DFT results

Calculations on monoclinic Zr$_2$Y$_2$O$_7$ (space group P2$_1$, monoclinic) with DFT-HSE06 yield a theoretical electronic band gap of 5.80 eV. With DFT-HSE06, we obtain for BaIn2P2 (space group R-3m) a theoretical electronic band gap of 0.70 eV. Calculations on monoclinic NbZr$_2$Sc$_3$N$_6$ (space group C2/m, monoclinic) with DFT-r2SCAN yield a theoretical electronic band gap of 0.00 eV. Calculations on Lu2ZnS4 (space group Pnma) with DFT-HSE06 yield a theoretical electronic band gap of 3.35 eV. In experiments on Lu2ZnS4 (Pnma), the band gap is 3.7 eV (olivine type).